Calculated properties

amorphous Ga-Zn oxide (Ga:Zn = 1:1), Ga atom (bonded to 5 O; to 4 O without the defect; 3.43 Å from the defect) at interstitial H (charge -1; as a hydroxyl; nearest metals Zn at 2.4 Å, Zn at 2.5 Å, Ga at 2.6 Å, Zn at 2.7 Å and Ga at 2.9 Å)
functional: r²SCAN
remark: not checked against measurements; a learned potential made the glass; metals trap two of the electrons; without the cell's charged background, about 0.2 eV higher per unit of positive charge; with the core hole its sign may differ
initial-state contribution to the Ga 1s binding energy shift from the average over Ga atoms in the defect-free film: -0.02 eV
ΔE$_B$(Ga 1s, initial state) with respect to the same site in the defect-free cell: -0.13 eV

amorphous GaZnO_x (Ga/Zn = 5/1), Ga atom (neighbours O at 1.84, 1.84 and 1.86 Å; H at 1.62 Å; nearest metal Ga at 3.05 Å; 1.62 Å from the defect) at an O vacancy with one H 2.2 Å away (charge -1; as H on metal; the missing O was bonded to 2 Ga and 1 Zn; the metals nearest to the vacant site are Ga at 1.6 Å, Ga at 1.7 Å, Zn at 2.4 Å, Ga at 3.0 Å and Ga at 3.1 Å)
functional: r²SCAN
remark: not checked against measurements; a learned potential made the glass; metals trap two of the electrons; without the cell's charged background, about 0.2 eV higher per unit of positive charge; with the core hole its sign may differ
initial-state contribution to the Ga 1s binding energy shift from the average over Ga atoms in the defect-free film: 0.58 eV
ΔE$_B$(Ga 1s, initial state) with respect to the same site in the defect-free cell: 0.25 eV

amorphous phase of In-Ga-Zn-O with 1:2:1 cation stoichiometry, Ga atom (bonded to 5 O; 3.89 Å from the defect) at interstitial H (charge +1; as a hydroxyl; nearest metals Ga at 2.5 Å, In at 2.7 Å, In at 3.0 Å, Zn at 3.0 Å and Ga at 3.1 Å)
functional: r²SCAN
remark: not checked against measurements; a learned potential made the glass; without the cell's charged background, about 0.2 eV higher per unit of positive charge; with the core hole its sign may differ
initial-state contribution to the Ga 1s binding energy shift from the average over Ga atoms in the defect-free film: -0.29 eV
ΔE$_B$(Ga 1s, initial state) with respect to the same site in the defect-free cell: 0.09 eV

amorphous Ga$_2$O$_3$, Ga atom (bonded to 4 O; 3.12 Å from the defect) at interstitial H (charge -1; as a hydroxyl; nearest metals Ga at 2.5 Å, Ga at 2.6 Å, Ga at 3.1 Å, Ga at 3.1 Å and Ga at 3.2 Å)
functional: r²SCAN
remark: not checked against measurements; a learned potential made the glass; metals trap two of the electrons; includes a lasting rearrangement of the glass; without the cell's charged background, about 0.2 eV higher per unit of positive charge; with the core hole its sign may differ
initial-state contribution to the Ga 1s binding energy shift from the average over Ga atoms in the defect-free film: -0.20 eV
ΔE$_B$(Ga 1s, initial state) with respect to the same site in the defect-free cell: 0.04 eV

amorphous In-Ga oxide (In:Ga = 1:2), Ga atom (bonded to 5 O; 3.20 Å from the defect) at an O vacancy holding one H (charge -1; as H on metal; the missing O was bonded to 1 In and 2 Ga; nearest metals Ga at 1.6 Å, In at 1.7 Å, Ga at 2.1 Å, Ga at 3.2 Å and Ga at 3.8 Å)
functional: r²SCAN
remark: not checked against measurements; a learned potential made the glass; metals trap two of the electrons, and in HSE06 such forms are almost never as stable as charge +1; without the cell's charged background, about 0.2 eV higher per unit of positive charge; with the core hole its sign may differ
initial-state contribution to the Ga 1s binding energy shift from the average over Ga atoms in the defect-free film: 0.08 eV
ΔE$_B$(Ga 1s, initial state) with respect to the same site in the defect-free cell: -0.05 eV

amorphous InGaO_x (In/Ga = 1/5), Ga atom (bonded to 5 O; 3.39 Å from the defect) at an O vacancy holding one H (charge -1; as H on metal; the missing O was bonded to 3 Ga; nearest metals Ga at 1.8 Å, Ga at 1.8 Å, Ga at 2.6 Å, Ga at 3.4 Å and Ga at 3.5 Å)
functional: r²SCAN
remark: not checked against measurements; a learned potential made the glass; metals trap two of the electrons, and in HSE06 such forms are almost never as stable as charge +1; includes a lasting rearrangement of the glass; without the cell's charged background, about 0.2 eV higher per unit of positive charge; with the core hole its sign may differ
initial-state contribution to the Ga 1s binding energy shift from the average over Ga atoms in the defect-free film: -0.36 eV
ΔE$_B$(Ga 1s, initial state) with respect to the same site in the defect-free cell: -0.07 eV

amorphous GaZnO_x (Ga/Zn = 1/5), Ga atom (bonded to 4 O; 3.22 Å from the defect) at an O vacancy (charge 0; the missing O was bonded to 4 Zn; nearest metals Zn at 1.6 Å, Zn at 1.7 Å, Zn at 1.9 Å, Zn at 2.4 Å and Zn at 3.1 Å)
functional: r²SCAN
remark: not checked against measurements; a learned potential made the glass; with the core hole its sign may differ
initial-state contribution to the Ga 1s binding energy shift from the average over Ga atoms in the defect-free film: -0.66 eV
ΔE$_B$(Ga 1s, initial state) with respect to the same site in the defect-free cell: -0.32 eV

amorphous InGaO_x (In/Ga = 1/1), Ga atom (bonded to 5 O; 2.36 Å from the defect) at an O vacancy holding two H (charge +2; as one H on metal and a hydroxyl; the missing O was bonded to 3 Ga; nearest metals Ga at 1.9 Å, Ga at 2.0 Å, Ga at 2.4 Å, In at 3.3 Å and Ga at 3.3 Å)
functional: r²SCAN
remark: not checked against measurements; a learned potential made the glass; without the cell's charged background, about 0.2 eV higher per unit of positive charge; with the core hole its sign may differ
initial-state contribution to the Ga 1s binding energy shift from the average over Ga atoms in the defect-free film: 0.20 eV
ΔE$_B$(Ga 1s, initial state) with respect to the same site in the defect-free cell: 0.22 eV

amorphous GaZnO_x (Ga/Zn = 2/1), Ga atom (bonded to 4 O; 2.51 Å from the defect) at interstitial H (charge -1; as H on metal; nearest metals Ga at 1.5 Å, Ga at 2.5 Å, Ga at 2.8 Å, Ga at 3.0 Å and Ga at 3.1 Å)
functional: r²SCAN
remark: not checked against measurements; a learned potential made the glass; usually not the lowest form at this charge; without the cell's charged background, about 0.2 eV higher per unit of positive charge; with the core hole its sign may differ
initial-state contribution to the Ga 1s binding energy shift from the average over Ga atoms in the defect-free film: 0.15 eV
ΔE$_B$(Ga 1s, initial state) with respect to the same site in the defect-free cell: 0.06 eV

amorphous phase of In-Ga-Zn-O with 1:4:1 cation stoichiometry, Ga atom (bonded to 4 O; 3.84 Å from the defect) at interstitial H (charge +1; as a hydroxyl; nearest metals Zn at 2.4 Å, In at 2.7 Å, In at 2.8 Å, Zn at 2.9 Å and Ga at 3.2 Å)
functional: r²SCAN
remark: not checked against measurements; a learned potential made the glass; without the cell's charged background, about 0.2 eV higher per unit of positive charge; with the core hole its sign may differ
initial-state contribution to the Ga 1s binding energy shift from the average over Ga atoms in the defect-free film: -0.27 eV
ΔE$_B$(Ga 1s, initial state) with respect to the same site in the defect-free cell: 0.18 eV

amorphous phase of In-Ga-Zn-O with 2:3:1 cation stoichiometry, Ga atom (bonded to 4 O; 3.10 Å from the defect) at interstitial H (charge +1; as a hydroxyl; nearest metals Ga at 2.5 Å, In at 2.7 Å, In at 2.9 Å, Zn at 3.1 Å and Ga at 3.1 Å)
functional: r²SCAN
remark: not checked against measurements; a learned potential made the glass; without the cell's charged background, about 0.2 eV higher per unit of positive charge; with the core hole its sign may differ
initial-state contribution to the Ga 1s binding energy shift from the average over Ga atoms in the defect-free film: 0.22 eV
ΔE$_B$(Ga 1s, initial state) with respect to the same site in the defect-free cell: 0.20 eV

low-density amorphous InGaZnO$_4$ (4.75 g/cm³), Ga atom (with a share of the trapped electrons; neighbours O at 1.85, 1.88 and 1.89 Å; nearest metal Zn at 2.45 Å; 4.6 Å from the defect) at interstitial H (charge -1; as a hydroxyl; nearest metals Zn at 2.6 Å, Zn at 2.7 Å, In at 3.0 Å, Ga at 3.5 Å and In at 3.8 Å)
functional: r²SCAN
remark: not checked against measurements; a learned potential made the glass; the structure isn't a minimum in HSE06; metals trap two of the electrons, and in HSE06 such forms are almost never as stable as charge +1; includes a lasting rearrangement of the glass; without the cell's charged background, about 0.2 eV higher per unit of positive charge; with the core hole its sign may differ
initial-state contribution to the Ga 1s binding energy shift from the average over Ga atoms in the defect-free film: -0.41 eV
ΔE$_B$(Ga 1s, initial state) with respect to the same site in the defect-free cell: -0.17 eV